First-principles data

Compound	Symmetry	System	Functional	Calculated minimum direct energy gap [eV]	experiment
SrCuP	F-43m	-	r²SCANh	1.233	-
cuprite (Cu2O)	-	+1.5% biaxial strain parallel to (111)	RS-DDH	1.552	unstrained Cu2O (Pn-3m): band gap 2.2 eV (0 K)
Mg2Zn5S7	R3m	on the lattice of Mg2Cd5S7	HSE06	2.639	-
tetragonal B2NP	I-42d	-	M08-SO	5.843	-
BaAlGaSe4	Ama2	-	rev-vdW-DF2	2.378	-
LiNbO3-type TiZnO3	R3c	-3% uniaxial strain parallel to [0001]	mTASK	3.964	unstrained TiZnO3 (R-3): band gap 3.1 eV
Ba3Sr3P3ICl2	Cm	-3.6% biaxial strain in the (001) plane, other dimensions held	LDA	1.109	-
tetragonal B3N2As	I-4m2	-3.6% [001] uniaxial strain, lateral dimensions fixed	r²SCAN	1.411	-